Simulation summary

| compound | system | theory | remark | in-plane normal stress of the equally strained bulk along the 5.09 Å lattice vector (positive in tension) [GPa] | yy component of the bulk stress tensor at equal strain (x along the 5.09 Å cell vector, z along the film normal, positive for tension) [GPa] | unsigned in-plane shear stress of the strain-matched bulk in the direction of the 5.09 Å cell edge [GPa] |
|---|---|---|---|---|---|---|
| freestanding (101)-oriented HfO<sub>2</sub> thin film 8 cation layers thick, cut from the ferroelectric orthorhombic Pca2_1 phase | polar direction c, strained +1.5% along both in-plane directions, no surface passivation | r2SCAN+rVV10 | not checked against measurements | 6.54 | 5.15 | 0.05 |